a-Si$_{3}$N$_{4}$ with 4.3 NH$_{2}$/nm² and 4.3 NH/nm², reaction Mo(MeCp)(CO)2(NO) → Mo(MeCp)(CO)(NO)* + CO (Mo(MeCp)(CO)2(NO) = dicarbonyl(methylcyclopentadienyl)(nitrosyl)molybdenum) at a full inhibitor layer of acetylacetone (enol) (bound by Hacac + NH2* → C5H7O2* + NH3; 3.4 per nm²), less one molecule per cell,, 1.16 nm² cell, gas at 10 Pa by transition-state theory on rev-vdW-DF2//r2SCAN+rVV10 (remark: not checked against measurements; an unconfirmed saddle; its edge-sharing tetrahedra may be unusually reactive; one patch of a glass that a learned potential made; the slab has a lower form; with estimated vibrations) -> base-10 logarithm of the per-site net rate in s⁻¹ at 150 °C, assuming no competing reactions -23.9, base-10 logarithm of the per-site net rate in s⁻¹ at 250 °C, assuming no competing reactions -19.7, base-10 logarithm of the per-site net rate in s⁻¹ at 350 °C, assuming no competing reactions -16.8
pristine W(110), reaction C4H10N* → C4H9* + HN* at a full inhibitor layer of butylamine (bound by BuNH2 → C4H10N* + ½ H2; 6.1 per nm²), 1.48 nm² cell by transition-state theory on rev-vdW-DF2//r2SCAN+rVV10 (remark: r2SCAN+rVV10 missed its lab check on layers' densities and losses; the loss may only thin the layer; the product can fall back, so it assumes a further step that takes 1 s; the products may lie far above their lowest places; with estimated vibrations) -> base-10 logarithm of the per-site net rate in s⁻¹ at 150 °C, assuming no competing reactions -2.0, base-10 logarithm of the per-site net rate in s⁻¹ at 250 °C, assuming no competing reactions 1.0, base-10 logarithm of the per-site net rate in s⁻¹ at 350 °C, assuming no competing reactions 2.8, base-10 logarithm of the per-site net rate in s⁻¹ at 450 °C, assuming no competing reactions 2.8
pristine Ru(0001), reaction Ru(EtCp)2 → C14H17Ru* + H* (by C-H scission; Ru(EtCp)2 = bis(ethylcyclopentadienyl)ruthenium) at a full inhibitor layer of 1,2,4-triazole (bound by triazole → C2H3N3*; 3.8 per nm²), less one molecule per cell,, 1.57 nm² cell, gas at 10 Pa by transition-state theory on rev-vdW-DF2//r2SCAN+rVV10 (remark: not checked against measurements; assumes that the H is carried off; with estimated vibrations) -> base-10 logarithm of the per-site net rate in s⁻¹ at 150 °C, assuming no competing reactions 4.1, base-10 logarithm of the per-site net rate in s⁻¹ at 250 °C, assuming no competing reactions 3.4, base-10 logarithm of the per-site net rate in s⁻¹ at 350 °C, assuming no competing reactions 2.7
methylated amorphous SiO2 (a model of SiOCH), with 2.8 Si-CH3 and 1.4 OH per nm², carrying the product of O-H* + Ru(EtCp)(dmpd) → O-Ru(EtCp)* + Hdmpd, reaction Ru(EtCp)* + H2 → RuH* + EtCpH, 1.45 nm² cell, gas at 10 Pa by transition-state theory on r2SCAN+rVV10 (remark: not checked against measurements; a structure isn't fully relaxed; from a constrained structure, not a true saddle; one patch of a glass that a learned potential made; the precursor's own reaction is doubtful; the slab may have a lower form; with estimated vibrations) -> base-10 logarithm of the per-site net rate in s⁻¹ at 150 °C, assuming no competing reactions -35.7, base-10 logarithm of the per-site net rate in s⁻¹ at 250 °C, assuming no competing reactions -27.4, base-10 logarithm of the per-site net rate in s⁻¹ at 350 °C, assuming no competing reactions -21.8, base-10 logarithm of the per-site net rate in s⁻¹ at 450 °C, assuming no competing reactions -17.8
bare Cu(111), reaction Ru(EtCp)(dmpd) → Ru(dmpd)* + EtCp* (Ru(EtCp)(dmpd) = (2,4-dimethylpentadienyl)(ethylcyclopentadienyl)ruthenium), 0.88 nm² cell, gas at 10 Pa by transition-state theory on rev-vdW-DF2//r2SCAN+rVV10 (remark: this method missed its lab check on sticking probabilities; crowded by its periodic images; the product can fall back, so it assumes a further step that takes 1 s; the saddle covers only part of the step; with estimated vibrations) -> base-10 logarithm of the per-site net rate in s⁻¹ at 150 °C, assuming no competing reactions -10.2, base-10 logarithm of the per-site net rate in s⁻¹ at 250 °C, assuming no competing reactions -11.0, base-10 logarithm of the per-site net rate in s⁻¹ at 350 °C, assuming no competing reactions -11.6, base-10 logarithm of the per-site net rate in s⁻¹ at 450 °C, assuming no competing reactions -11.9
a-HfO$_{2}$ (6.7 OH/nm²), reaction [C2H3O2]* + HfCp(NMe2)3 → NMe2* + [C2H3O2]Hf(C5H5)(NMe2)2* (HfCp(NMe2)3 = (cyclopentadienyl)tris(dimethylamido)hafnium) at a full inhibitor layer of acetic acid (bound by AcOH + OH* → C2H3O2* + H2O; 6.7 per nm²), less one molecule per cell,, 1.19 nm² cell, gas at 10 Pa by transition-state theory on rev-vdW-DF2//r2SCAN+rVV10 (remark: not checked against measurements; one patch of a glass that a learned potential made; the product can fall back, so it assumes a further step that takes 1 s; with estimated vibrations) -> base-10 logarithm of the per-site net rate in s⁻¹ at 150 °C, assuming no competing reactions -37.5, base-10 logarithm of the per-site net rate in s⁻¹ at 250 °C, assuming no competing reactions -34.2, base-10 logarithm of the per-site net rate in s⁻¹ at 350 °C, assuming no competing reactions -31.9
a-Al$_{2}$O$_{3}$ (7.2 OH/nm²), reaction [C6H6N]* + WF6 → F* + [C6H6N]WF5 at a full inhibitor layer of aniline (bound by aniline + OH* → C6H6N* + H2O; 4.5 per nm²), less one molecule per cell,, 1.11 nm² cell, gas at 10 Pa by transition-state theory on HSE06-D3(BJ)//r2SCAN+rVV10 (remark: not checked against measurements; from a constrained structure, not a true saddle; one patch of a glass that a learned potential made; the slab has a lower form; with estimated vibrations) -> base-10 logarithm of the per-site net rate in s⁻¹ at 250 °C, assuming no competing reactions -9.9, base-10 logarithm of the per-site net rate in s⁻¹ at 400 °C, assuming no competing reactions -7.9, base-10 logarithm of the per-site net rate in s⁻¹ at 550 °C, assuming no competing reactions -6.5
bare TiN(100), reaction Ru(EtCp)2 → C14H17Ru* + H* (by C-H scission, with the H going to the surface's N; Ru(EtCp)2 = bis(ethylcyclopentadienyl)ruthenium), 1.16 nm² cell, gas at 10 Pa by transition-state theory on optB88-vdW//r2SCAN+rVV10 (remark: r2SCAN+rVV10 missed its lab check on sticking probabilities; crowded by its periodic images; its electronic state is in doubt; the product can fall back, so it assumes a further step that takes 1 s; with estimated vibrations) -> base-10 logarithm of the per-site net rate in s⁻¹ at 150 °C, assuming no competing reactions -10.4, base-10 logarithm of the per-site net rate in s⁻¹ at 250 °C, assuming no competing reactions -11.1, base-10 logarithm of the per-site net rate in s⁻¹ at 350 °C, assuming no competing reactions -11.6, base-10 logarithm of the per-site net rate in s⁻¹ at 450 °C, assuming no competing reactions -12.0
monoclinic ZrO$_{2}$($\bar{1}$11), hydroxylated (4.5 bridging OH per nm²), reaction O-H* + Ru(EtCp)2 → O-Ru(EtCp)* + EtCpH (Ru(EtCp)2 = bis(ethylcyclopentadienyl)ruthenium) at a full inhibitor layer of butanal (bound by butanal + H* → C4H9O*; 3.0 per nm²), less one molecule per cell,, 1.33 nm² cell, gas at 10 Pa by transition-state theory on HSE06-D3(BJ)//r2SCAN+rVV10 (remark: not checked against measurements; an unconfirmed saddle; the separated products may be too high; with estimated vibrations) -> base-10 logarithm of the per-site net rate in s⁻¹ at 150 °C, assuming no competing reactions -19.7, base-10 logarithm of the per-site net rate in s⁻¹ at 250 °C, assuming no competing reactions -15.9, base-10 logarithm of the per-site net rate in s⁻¹ at 350 °C, assuming no competing reactions -13.6